DFT results

Calculations on BaAg2SiS4 [I-42m] with r2SCAN+rVV10 yield a calculated density of 4.67 g cm⁻³, a formation energy with respect to competing phases of -27 meV per atom and an E_coh of 4.27 eV atom⁻¹.